| Compound | System | Method | Remark | Core-level Si 2p3/2 binding energy (from the vacuum level of the adsorbate-free surface, calibrated to one measured line) [eV] | Core-level Si 2p3/2 binding-energy shift (relative to the substrate's own line) [eV] |
|---|---|---|---|---|---|
| bare Si(100), with buckled dimers (p(2×2)) | surface Si atom (bonded to 3 Si, and to Br of the adsorbate; 0.3 Å below the adsorbate-free surface's top heavy atom) beside reacted HBr (split into Br (on Si) and H (on Si)), coverage 0.85 per nm² | HSE06 ΔSCF on r2SCAN+rVV10 geometries | its lab check passed, but had no case like this; other products may be lower | 105.03 | 0.74 |
| dehydrated a-SiO<sub>2</sub> (strained, exposed Si sites, 1.4 free OH nm⁻²) | surface Si atom (bonded to 3 O, and to O of the adsorbate; 1.5 Å below the adsorbate-free surface's top heavy atom) beside reacted Si(OEt)4 (split into C6H15O3Si (on O) and C2H5O (on Si)), coverage 0.69 × 10¹⁴ cm⁻² | PBEsol ΔSCF on r2SCAN+rVV10 geometries | its lab check passed, but had no case like this; one small patch, and a learned potential made the glass; the surface is metastable, as it has a lower form; other products may be lower | 108.78 | 0.21 |